tetragonal AlFeSi (P4/nmm), double counting: fixed, bands: r2scan, kelvin: 600
functional: r2SCAN+DMFT at 600 K with a fixed double counting, paramagnetic
gap in the paramagnetic DMFT spectral function: 0.0 eV